[RPBE//rev-vdW-DF2] SiH3 adsorbed on Ru(10-15) precovered with 8.9 O per nm², 1.35 nm² cell (remark: the same calculation in rev-vdW-DF2 missed its lab check on clean surfaces; the layer rearranges into a higher form than its reference, and a lower one may exist; the search may have missed a lower arrangement of the layer): ΔE_form (ref. SiH4(g) and H2(g)) = -0.93 eV
[rev-vdW-DF2] SiCl4* dissociation to SiCl3* + Cl* over Si-precovered, Si-terminated Mo3Si(110) (5.9 adatoms/nm²), cell cross-section 1.35 nm^2 (remark: this method missed its lab check on clean surfaces' barriers): forward activation barrier from the adsorbed reactant = 1.10 eV, reverse Ea relative to isolated adsorbed products = 1.15 eV, ETS relative to the gas-phase reactant = 0.68 eV
[r2SCAN molecular dynamics] O-modified Al(111) (14.5 O nm⁻² added to the bare surface), recoil ejection of O from the surface, 11.43 eV O recoil perpendicular to and away from the surface, outermost site, 3 O–Al surface bonds, cell area 0.83 nm², 0 K, one run: mag. moment on the O (atomic spheres, 56.41 fs) = 1.33 μB
[r2SCAN on r2SCAN+rVV10 geometries] clean Si(100)-p(2×2) with buckled dimers, C atom (bonded to N and 3 C; C-N 1.48 Å, C-C 1.52 to 1.53 Å) of intact adsorbed SiH2(NHtBu)2, θ = 0.42 nm⁻² (remark: at best metastable, as a reacted form is lower): Bader effective charge of carbon in the ground state = 0.41 e, net Bader charge of the core-ionized carbon atom, core-hole charge included = -0.69 e, increase in the adsorbate's Bader electron population with the core hole (an overestimate of the charge transfer) = 0.17
[DD-RSH-CAM] rhombohedral bismuth triselenide in R-3m, aluminum interstitial defect (Al_i) (remark: a further charge may be stable; a lower state may be missing; this method missed its lab check): most positive thermodynamically stable charge state = 3 e, lowest value of q among the stable charge states = 0.00 e
[HSE06] α-quartz silicon dioxide in P3221, germanium–copper complex (Ge_Si–Cu_i), charge +2, spin 1/2, about C1 symmetry, nucleus: O with 2 Si at 1.68 to 1.69 Å and 1 Cu at 1.90 Å, 1.9 Å from the atom with the most spin: atomic p spin population ρp (PAW sphere) = 0.041 electrons
[HSE06] galena (lead sulphide), tantalum replacing lead (TaPb) (remark: a further charge may be stable; this method missed its lab check): most positive thermodynamically stable charge state = 3 e, lowest value of q among the stable charge states = 0.00 e
[r2SCAN-D4/SMD//B3LYP-D4 with no outer waters] the aqueous equilibrium [Ge(H2O)4]²⁺ + H2PO4⁻ ⇌ [Ge(H2PO4)(H2O)3]⁺ + H2O, ligand, in any protonation state: phosphate (remark: the same calculation in ωB97M-V/SMD missed its lab check; the method's mean absolute error on like measurements is 10.1 log units): log stability constant (log₁₀ K) at 25 °C = 13.3
[r²SCAN] amorphous indium gallium zinc oxide with an atomic ratio of In:Ga:Zn = 2:1:1, In atom (neighbours O at 2.11, 2.18, 2.21, 2.22, 2.28 and 2.39 Å; nearest metal Zn at 3.06 Å; 5.0 Å from the defect) at an O vacancy (charge +1; the missing O was bonded to 2 In, 1 Ga and 1 Zn; nearest metals Ga at 2.2 Å, Zn at 2.2 Å, In at 2.4 Å, In at 2.7 Å and In at 3.2 Å) (remark: not checked against measurements; a learned potential made the glass; this method's Ga and In couplings were 30 to 70% too small in two measured radicals; the isotropic part lacks core polarization; this form is never the stable one in HSE06): ¹¹⁵In Fermi contact hyperfine coupling = 76.6 MHz, principal ¹¹⁵In hyperfine coupling constant of least magnitude = 74.6 MHz, intermediate-magnitude principal value of the ¹¹⁵In hyperfine tensor = 74.9 MHz, A_max(¹¹⁵In) (hyperfine principal value of largest magnitude) = 80.3 MHz
[HISS + transition-state theory with a kT/h prefactor] regular O atom near the interface of SiO2 on Si0.5Ge0.5(001) strained to Si, 0.5 Å into the amorphous SiO2 from interface 1, total charge +1, reaction: H in a bond of the channel → H on the interface's O (remark: one path at one site in one model; not checked against measurements): log10(k_rev/s⁻¹) with zero-point energy correction at 125 °C = -3.4, log10(k_rev/s⁻¹) with zero-point energy correction at 400 °C = 3.5
[HSE06] Ga on Si's site near the interface of amorphous SiO2 on amorphous InGaZnO4 (model 2), 2.8 Å into the amorphous SiO2 from interface 1, at a site bonded to 4 O (remark: one site in one model; a metastable level; involves a charge at which the stack's own anions bond to each other; this method missed its lab check; includes rebonding): ΔQ (+1/0) = 7.5 amu^½ Å
[r²SCAN] amorphous indium gallium zinc oxide with an atomic ratio of In:Ga:Zn = 3:2:1, O atom (bonded to 1 In and 2 Zn; 3.22 Å from the defect) at interstitial H (charge -1; as H on metal; nearest metals Ga at 1.7 Å, Zn at 1.7 Å, Ga at 2.4 Å, In at 2.9 Å and In at 2.9 Å) (remark: not checked against measurements; a learned potential made the glass; usually not the lowest form at this charge; without the cell's charged background, about 0.2 eV higher per unit of positive charge; with the core hole its sign may differ): initial-state O 1s core-level binding energy shift relative to the O average in the defect-free film = -0.14 eV, initial-state chemical shift of the O 1s XPS binding energy from the same atom's defect-free value = 0.15 eV
[HISS] interstitial H in amorphous Ga-Sn oxide (Ga:Sn = 1:1) (remark: a learned potential made the glass; not checked against measurements): σ over sites of the lowest single-hop barrier, proton hopping to another O, charge +1 = 0.30 eV
[HSE06 ΔSCF] HfO2/SiO2 (IL)/Si(001), O atom (bonded to 1 Si at 1.72 Å and 2 Hf at 2.03 to 2.17 Å; 1.9 Å from the defect's centre; 0.3 Å into the amorphous SiO2 from the SiO2/HfO2 interface nearest the channel's upper face) at an O vacancy (charge +2; 0.5 Å into the amorphous SiO2 from the SiO2/HfO2 interface nearest the channel's upper face) in a stack (remark: atoms' shifts narrowly missed their lab check; one small model of the interface; includes a wider rearrangement of the stack; the defect has rebonded away from its first site; a final state kept from drawing electrons into an empty level): XPS binding-energy shift of O 1s from the same atom's defect-free value = 1.23 eV
[r²SCAN] rhombohedral perovskite lanthanum aluminum oxide, titanium replacing aluminum (TiAl), charge +1, atom: Al with 6 O at 1.88 to 1.91 Å, 3.8 Å from the defect: ground-state partial charge on aluminum from Bader analysis = 2.52 e, change in Al Bader charge relative to the perfect crystal = 0.00 e
[r2SCAN on HSE06 geometries] C-type yttrium(III) oxide, hafnium–vacancy complex (HfY–VO), charge 0, spin 1/2, on the Y site with 6 O at a mean 2.28 Å, about C1 symmetry, nucleus: O with 4 Y at 2.24 to 2.31 Å, 4.46 Å from the atom with the most spin: ¹⁷O quadrupole coupling constant = -0.84 MHz, net unpaired spin inside the atomic Voronoi polyhedron = 0.036 electrons
[r2SCAN ΔSCF] CuAu-I ordered As2GaIn in P-4m2, sulfur–hydrogen complex (S_As–H_i), In and Ga in alternate (001) planes (the real alloy is mostly random), charge 0, atom: As with 2 Ga at 2.45 to 2.46 Å and 2 In at 2.61 to 2.64 Å, 3.0 Å from the defect (remark: such values missed their lab check; one k-point can split like atoms by about 0.3 eV): As 3d core-level shift relative to the perfect crystal = -0.13 eV, initial-state contribution to the As 3d core-level shift relative to the perfect crystal = -0.15 eV, ΔEB(As 3d) due to final-state effects (vs. the pristine host) = 0.02 eV
[LAK on r2SCAN geometries] amorphous indium gallium zinc oxide with an atomic ratio of In:Ga:Zn = 1:1:2, O atom (bonded to 2 Ga and 1 Zn; 3.07 Å from the defect) (the higher in coupling of 2 such) at an O vacancy holding one H (charge +1; as H on metal; the missing O was bonded to 2 Ga and 1 Zn; nearest metals Ga at 1.7 Å, Zn at 2.1 Å, Ga at 2.4 Å, Zn at 3.5 Å and Zn at 3.6 Å) (remark: such values missed their lab check; a learned potential made the glass): C_Q(¹⁷O) = 4.73 MHz
[r²SCAN] Cl substituting for Si at the Σ9 (221)[1-10] symmetric tilt grain boundary in fluorite CoSi2, substituting on the most compressed Si site, one solute atom per 1.27 nm² (remark: not checked against measurements): ΔE_seg from a substitutional site in bulk CoSi2 (negative = attractive) = -0.05 eV
[HSE06] monoclinic zirconium oxide in P21/c, aluminum–nitrogen complex (AlZr–NO), charge +3, spin 1/2, on the O site with 3 Zr at a mean 2.09 Å, about C1 symmetry, nucleus: Zr with 7 O at 2.07 to 2.31 Å, 3.23 Å from the atom with the most spin (remark: the isotropic part is numerically unsure by about 3 MHz; the isotropic part lacks core polarization): ⁹¹Zr Fermi contact term A_iso = -19.6 MHz
[r2SCAN+rVV10] bilayer of MoSSe (S-Mo-Se from the bottom) on MoSSe (Se-Mo-S from the bottom) with its upper layer shifted 1/6 of the cell's long diagonal from AbA AbA stacking, under a vertical pressure of 1 GPa, sites lettered from the bottom, anions in capitals, AbA BcB is at 1/3 (remark: not checked against measurements): enthalpy relative to AbA BcB stacking = 67.71 meV per unit cell, interlayer spacing d (between the facing atomic planes) = 3.296 Å, ΔV (top vacuum − bottom vacuum) = -14.6 mV
[PBEsol at r2SCAN's lattice] monoclinic gallia, silicon–vacancy complex (SiGa–VGa), charge -2, at a 4-fold site of Ga, Ci but nearly C2h symmetry, atom: the defect's Si, with 6 O as neighbours: Einstein frequency along the stiffest axis (all other atoms fixed) = 605 cm^-1
[ωB97M-V/SMD//B3LYP-D4] Ge-Si bond breaking by H2O in the water-solvated GeH2F-SiH3 cluster model of SiGe, direct reaction in pure water with 3 more waters included explicitly, no intermediate adduct (remark: this method missed its lab check): free energy of the pre-reaction complex with respect to the isolated reactants at 25 °C = 18.1 kJ/mol, free energy of activation for Ge–O bond formation with Ge–Si bond cleavage and 3 hydrogen transfers at 25 °C, measured from the isolated reactants = 166.1 kJ/mol, product-complex free energy at 25 °C, referenced to the free reactants = -6.5 kJ/mol
[r2SCAN-D4/SMD//B3LYP-D4] reaction of H3O⁺(aq) with the low-k SiOCH model cluster Si(CH3)F2-OSiH3 that hydrolyzes the Si–O bond, with 3 extra explicit water molecules and 1 M etchant, via an associative route (remark: this method missed its lab check; probably too high, as the hydronium must stay beside the bond): Gibbs energy of activation at 25 °C taken as the largest increase from the reactants or any preceding minimum = 89.4 kJ/mol, common logarithm of the transition-state theory (TST) rate per bond per second in 1 molar etchant at 25 °C = -2.9
[r²SCAN] planar-constrained hexagonal h-ZnO doped with Ce on 4.17% of cation sites and charge-balanced by 4.17% cation vacancies, 0 GPa, Zn44Ce2O48 quasirandom supercell, single configuration (remark: not checked against measurements): E − Ewz = 123.5 meV per formula unit
[rev-vdW-DF2 on r2SCAN+rVV10 geometries] amorphous TeO2, reaction Te-O + NH3 → Te-NH2 + H-O of one molecule with one Te-O bond, at one 1.99 Å bond picked as typical, with the attacked Te bonded to 4 O, and the leaving O to 2 Te at an angle of 126° to the bond (remark: the same calculation in r2SCAN+rVV10 missed its lab check on reaction energies; a learned potential made the glass; other bonds change too): energy of reaction from the separated gas molecule and glass, negative when energetically favored = 0.90 eV
[LAK ΔSCF on r2SCAN geometries] a-Ga-Zn-O (cation ratio Ga:Zn = 2:1), Ga atom (neighbours O at 1.83, 1.83, 1.85 and 1.88 Å; nearest metal Ga at 2.88 Å; 1.93 Å from the defect) at an O vacancy (charge +2; the missing O was bonded to 2 Ga and 1 Zn; nearest metals Ga at 1.9 Å, Ga at 2.2 Å, Zn at 2.5 Å, Ga at 3.4 Å and Ga at 3.5 Å) (remark: not checked against measurements; a learned potential made the glass; without the cell's charged background, about 0.2 eV higher per unit of positive charge): XPS chemical shift ΔEb of the Ga 2p level relative to its mean in the defect-free film = 0.62 eV
[PBEsol on rescaled r2SCAN geometries] Al3Cu2 in P-3m1, free-standing (11-20) nanofilm (thickness 1.43 nm), 7-layer slab (remark: not checked against measurements): per-atom excess energy E_exc vs. bulk (0 K) = 0.139 eV/atom, effective surface energy γ_eff at 0 K (excess energy per nominal area) = 1.10 J/m²
[r²SCAN] a-In-Ga-O (cation ratio In:Ga = 1:5), Ga atom (bonded to 4 O; 3.92 Å from the defect) at an O vacancy holding one H (charge -1; as H on metal; the missing O was bonded to 3 Ga; nearest metals Ga at 1.7 Å, Ga at 1.8 Å, Ga at 2.2 Å, In at 3.2 Å and Ga at 3.4 Å) (remark: such values missed their lab check; a learned potential made the glass; metals trap two of the electrons, and in HSE06 such forms are almost never as stable as charge +1; the sign means little, as η is near 1): C_Q(⁷¹Ga) = -21.1 MHz, quadrupolar asymmetry = 0.94
[HSE06 at r2SCAN's lattice] zinc-blende gallium(III) arsenide in F-43m, oxygen replacing arsenic (OAs), charge +1, C3v symmetry, local vibrational mode: the 2nd highest of 2 (remark: may lie within the host's longitudinal optical band): harmonic mode frequency ω (64-site supercell, Brillouin zone sampled at one point) = 296 cm^-1
[r²SCAN] amorphous indium gallium zinc oxide with an atomic ratio of In:Ga:Zn = 1:3:2, O atom (bonded to 1 In, 1 Ga and 2 Zn; 3.88 Å from the defect) at interstitial H (charge -1; as a hydroxyl; nearest metals Zn at 2.3 Å, Zn at 2.4 Å, Ga at 2.6 Å, In at 2.6 Å and In at 3.0 Å) (remark: not checked against measurements; a learned potential made the glass; metals trap two of the electrons, and in HSE06 such forms are almost never as stable as charge +1; without the cell's charged background, about 0.2 eV higher per unit of positive charge; with the core hole its sign may differ): initial-state O 1s core-level binding energy shift relative to the O average in the defect-free film = 0.42 eV, initial-state chemical shift of the O 1s XPS binding energy from the same atom's defect-free value = 0.09 eV
[r2SCAN on r2SCAN+rVV10 geometries] TiSi2O6 with an amorphous structure, one He atom, at one cell's bottleneck, in a ring of 2 Ti, 4 Si and 6 O atoms, centred 2 Å from the nearest atom of the undisturbed glass, closest contact He to O 2.32 Å (remark: not checked against measurements; a learned potential made the glass): ETS − E_gas for permeation (TS: highest point of the easiest path through the glass, gas: free-gas reference state) = 0.30 eV